Calculated properties

According to LDA, Ca$_2$NiCuSn$_4$(010) in Amm2 (10.9 Å film) (remark: doubtful: it includes the strain energy of another functional's geometry) has a γ$_{surf}$ of 0.85 J m⁻².
According to PBEsol, the (110) surface of Hf4NiGe4 in C2/m (6.9 Å film) has a γ$_{surf}$ of 2.24 J m⁻².
According to SG4, La6IrNi in P-1 has an average DOS within approximately ±0.4 eV of the Fermi level of 1.285 states/eV per atom.
At the PBEsol0 level, a neutral O vacancy (site 6 of 6) in Mg2CuTeO6 in P1 (30-atom cell) (remark: doubtful) shows a calculated width of the largest electronic gap close to E$_F$ of 2.813 eV.
At the r²SCAN level, As on the Se site (As_Se) (site 2 of 2) in Pb3SSeTe in P3m1 (substituted fraction x = 1/6) (remark: doubtful) shows a substitution energy E$_{sub}$ of 1.72 eV.
According to TM, Nb$_{Al}$ (site 3 of 3) in aluminum tetraoxycarbide in Cmc2$_1$ (12.5% Nb) has a total magnetization of the cell of 1.999 Bohr magnetons.
At the PET-OMat-S (machine-learned potential) level, SrMgRh4 in F-43m shows an arithmetic mean of the Voigt and Reuss shear moduli of 34.14 GPa, a VRH-averaged elastic modulus E of 94.09 GPa, an elastic constant C$_{11}$ of 151.5 GPa, an elastic constant C$_{12}$ of 117.1 GPa, an elastic constant C$_{44}$ of 53.89 GPa and a Voigt-Reuss-Hill Poisson ratio ν$_{VRH}$ of 0.378.
According to PBEsol, Y$_4$CuAg$_3$Se$_8$ in P3m1 has a heat of formation of -1.20 eV per atom.
According to r²SCAN+rVV10+SOC, neutral V$_{Si}$ in PtGaSi in P4/nmm (24-atom cell) has an average DOS within approximately ±0.4 eV of the Fermi level of 0.355 states/eV per atom.
According to AM05, Sr$_4$Pb$_4$S$_4$Te$_3$Se in R3m (remark: doubtful: it includes the strain energy of another functional's geometry) has an E$_{mix}$ (ref. SrPbSSe and SrPbSTe, both R3m) of 8.598 meV/atom.
At the HISS level, Ti$_6$N$_2$O(10$\bar{1}$0) in P$\bar{3}$1m (13.4 Å film) (remark: doubtful: it includes the strain energy of another functional's geometry) shows a γ$_{surf}$ of 2.96 J m⁻².
At the PBEsol level, neutral V$_{Ru}$ (site 3 of 4) in Ta$_2$WRu$_9$ in P4/mmm (48-atom cell, from the pure elements) shows an energy of formation of 2.74 eV.
At the r²SCAN+SOC level, Ti$_5$Sb(100) in Cmmm (12.0 Å film) (remark: doubtful: it includes the strain energy of another functional's geometry) shows a γ$_{surf}$ of 1.70 J m⁻².
At the r²SCAN+rVV10+SOC level, Pb$_{Ge}$ (site 1 of 2) in germanium-III (1 in 48) (remark: doubtful: it includes the strain energy of another functional's geometry) shows a substitution energy E$_{sub}$ of 0.90 eV.
At the PBEsol level, alpha-tantalum hemicarbide in P$\bar{3}$m1 shows an average DOS within approximately ±0.4 eV of the Fermi level of 0.287 states/eV per atom.
At the HSE06 level, K$_2$PbSnAs$_2$ in P3m1 shows a calculated width of the largest electronic gap close to E$_F$ of 0.617 eV and a calculated occupied-unoccupied gap of 0.617 eV.
At the r²SCAN+D3(BJ)-ATM level, a freestanding sheet of ZrS$_2$I$_2$ in P$\bar{1}$ (3 layers) shows an E$_{vac}$ − E$_{CBM}$ of 4.59 eV.
At the HISS level, the (100) surface of Cd4HgSSe4 in Imm2 (8.6 Å film) shows an E$_{vac}$ − E$_{CBM}$ of 4.20 eV.
According to LDA, Cu$_2$Co$_2$TiSnSe$_8$ in C2/m (remark: doubtful: it includes the strain energy of another functional's geometry) has an E$_{mix}$ (ref. CuCoSnSe$_4$ and CuCoTiSe$_4$, both Imma) of 10.98 meV/atom.
According to N12, antifluorite magnesium silicide(311) (17.2 Å film) has a γ$_{surf}$ of 1.36 J m⁻².
According to HSE06, Na$_2$LiCoH$_6$ in P$\bar{3}$m1 has a calculated direct gap E$_g$,dir of 4.272 eV.
At the r²SCAN+rVV10 level, Ni$_{Pt}$ in PtAuCu$_6$ in P4/mmm (1 in 4) shows an average DOS within approximately ±0.4 eV of the Fermi level of 0.286 states/eV per atom.
According to LDA, S substituting for N in CsCdN3O6 in R3 (16.7% S) (remark: doubtful) has a calculated width of the largest electronic gap close to E$_F$ of 1.186 eV.
At the r²SCAN+rVV10 level, Mn2Rh6B in Fm-3m shows an average DOS within approximately ±0.2 eV of the Fermi level of 0.962 states/eV per atom, a spin polarization near the Fermi level of 33.46 % and a maximum atom-resolved spin moment of 4.141 Bohr magnetons.